Calculated properties

Q: What does r²SCAN give for ZrTiSi2Te2 in P4mm (remark: doubtful: it relaxed to a cell whose proportions differ from the given one's by over 8%)?
A: The stiffness matrix element C33 is 27.48 GPa, the stiffness matrix element C44 is 16.08 GPa, the VRH Poisson's ratio is 0.183, the polycrystalline longitudinal sound velocity is 3.906 km/s, the transverse elastic wave velocity in the polycrystal is 2.433 km/s and the Debye temperature from elastic constants is 284.5 K.

Q: What does r2SCAN+rVV10 give for Sb at the Ge position (Sb_Ge) in VWGeSi3 in P4mm (1 of 4 replaced)?
A: The DOS near E_F (about ±0.4 eV) is 0.287 states/eV per atom.

Q: What does vdW-DF-cx give for Ga at the Ni position (Ga_Ni) (next to 3 Co, 3 Cu and 6 Ni) in CoNiCu2 in P3m1 (Ga doping level: 25%)?
A: The DOS near E_F (about ±0.4 eV) is 0.766 states/eV per atom, the spin polarization near the Fermi level is -29.20 %, the total spin magnetic moment of the cell is 6.555 Bohr magnetons and the largest single-site spin moment (m_max) is 1.648 Bohr magnetons.

Q: What does PBEsol give for Rb2ZrCl2I4 (001) in C2/m (12.8 Å slab)?
A: The surface energy per unit area is 0.06 J/m2.